DFT results

Crystal; Symmetry; Case; Theory; Ionization potential [eV]
B3As2Sb; Imm2; (100) surface, 6.9 Å film; GGA-PBE; 5.08